K₃UPu₂S₆ (space group C2/m) by r²SCAN+rVV10 => E_VBM − E_VBM(opposite spin) 2.51 eV, CBM offset between the two spin channels 0.79 eV
Zn₂PdO₄ (space group P4₁22) by r²SCAN shifted to the HSE06 gap => absorption threshold for vertical transitions at α = 1 μm⁻¹ 3.01 eV, calculated absorption onset relative to the band gap 0.12 eV, absorption threshold for vertical transitions at α = 10 μm⁻¹ 3.31 eV, direct contribution to the absorption coefficient at 589 nm 0.00 per μm, photovoltaic efficiency limit of a 0.5 μm film from direct optical transitions 4.2 %
Ga2VCl8 (space group C2/c) by r²SCAN+U+rVV10 => magnetic moment 0.00 μB per atom
NaLiCdBr₄ (space group Imma) by r²SCAN + spin-orbit coupling => spin-orbit-induced spin splitting in the valence band 0.00 meV, VB spin-splitting coefficient α 0.00 eV Å, conduction-band spin splitting 0.00 meV, coefficient α of the linear-in-k spin splitting in the conduction band 0.00 eV Å
LuVO₄ (space group P4/nbm) by r²SCAN => bulk-to-shear modulus ratio 2.80, compressional wave velocity 5.81 km/s, transverse elastic wave velocity vt 2.86 km/s, average sound velocity 3.21 km/s, ΘD 427 K, minimal lattice thermal conductivity (k_min) 1.3 W/m-K
V₂CrPtN (space group P4/mmm) by r²SCAN => magnetic moment 0.00 μB per atom
Sr₆P₂ON (space group C2/m) by r²SCAN+rVV10 => heat of formation -1.38 eV atom⁻¹
ordered Mg₀.₅Hg₀.₅Se (space group Cm) by r²SCAN+rVV10 => stiffness coefficient c44 12.4 GPa, stiffness coefficient c55 33.7 GPa, stiffness coefficient c66 15.4 GPa, stiffness coefficient c15 20.3 GPa, stiffness coefficient c25 -0.1 GPa, stiffness coefficient c35 33.1 GPa
C₁₆H₁₉N₂Sb (space group P1̄) by r²SCAN+rVV10 => hole mass mh at 7 degrees from [111] 5.4 m₀, hole mass mh at 4 degrees from [011̄] 18 m₀
NaLi₂MnO₄ (space group Pmn2₁) by HSE06 => calculated smallest direct band-gap energy Eg,dir 3.63 eV
Sr₂AcReO₆ (space group P1̄) by r²SCAN => calculated smallest direct band-gap energy Eg,dir 0.25 eV, calculated band gap including spin-orbit coupling 0.12 eV
Fr₃AlF₆ (space group Fm3̄m) by r²SCAN + spin-orbit coupling => r2SCAN band gap with spin-orbit coupling 6.55 eV